formula, symmetry, system, functional, remark, result
tetragonal Ag2FePd3, No. 123, -, HSE, -, V/N 16 Å^3/atom
rhombohedral BiLi2NaI6, No. 146, -, AM05, -, "calculated direct gap Eg,dir 2.753 eV"
tetragonal SnAg4, No. 87, -, r2SCAN-L, doubtful: it includes the strain energy of another functional's geometry, heat of formation 0.0 eV atom⁻¹
NaBO2, C2/c, on the lattice of AgBO2, HSE06+D3, without LO-TO splitting, ω_max(Γ) 1278 cm^-1
Al3BAs3Sb, P3m1, -, GGA-PBEsol, -, V/N 22 Å^3/atom
rhombohedral GaZnAsS, No. 160, -, GGA-PBEsol, doubtful, lattice thermal conductivity parallel to c (300 K) 19.18 W/mK
Ca4Si2Se7S, Pm, -0.8% biaxial strain in the (100) plane, r²SCAN, -, total energy per atom referenced to zero strain 0.664 meV atom⁻¹; mean in-plane stress σ∥ (positive = tensile) -0.526 GPa
rhombohedral BaB2GeO6, No. 148, "uniaxial strain ∥ [0001]: +1.5%, transverse dimensions constant", r2SCAN+D3(BJ), -, "calculated direct gap Eg,dir 5.257 eV"
tetragonal Mn2Sc3Mg, No. 123, -, GGA-PBEsol, -, B0 70 GPa
orthorhombic Pd8CuCo, No. 65, pressure: 3 GPa, HSE, -, V/N 14 Å^3/atom
tetragonal CdMgSe2, No. 115, under biaxial strain of +0.75% in the (100) plane, GGA-PBEsol, -, V/N 27 Å^3/atom
CoMoF6, R-3, -, GGA-PBEsol, not the ground state, elastic stiffness coefficient c44 31.62 GPa; highest spin magnetic moment among all atomic sites 2.442 μ_B; isotropic Poisson ratio (VRH) 0.210; longitudinal acoustic velocity (polycrystalline average) 3.595 km/s; isotropic aggregate VS 2.178 km/s; Debye temperature derived from elastic moduli 298.8 K